Simulation summary

crystal  symmetry  theory  remark  result
Ca2MnRuO6  P21/m  HSE  -  sizes of the largest moments within atomic spheres (Mn) 3.30 μB; sizes of the largest moments within atomic spheres (Ru) 1.53 μB; sizes of the largest moments within atomic spheres (O) 0.14 μB
rhombohedral La₇ZnCl₁₂  No. 148  HSE  HSE06 closes the semilocal gap, though in our runs on magnetic salts it nearly always widened so narrow a gap, so its electrons may have settled in another state  sizes of the largest moments within atomic spheres (La) 0.45 μB
NaCu2SnF8  Cmmm  HSE  -  sizes of the largest moments within atomic spheres (Cu) 0.43 μB
Ca2MnAlO5  Ima2  HSE  -  sizes of the largest moments within atomic spheres (Mn) 3.31 μB